Calculated properties

orthorhombic RbIO₃ [Pmn2₁], substitutional P impurity at the O site (2-fold site), 1/24 substitution | PBEsol | total spin moment m_s of the cell: 1 Bohr magnetons | maximum spin magnetic moment on a single atom: 0.475 Bohr magnetons
orthorhombic In₄GeS₃ [Pmmn], (001) facet, film 8.5 angstroms in thickness | r2SCAN | mean NN distance: 2.638 Å | slab thickness between the outermost nuclei: 6.811 Å | minimum interatomic distance: 2.575 Å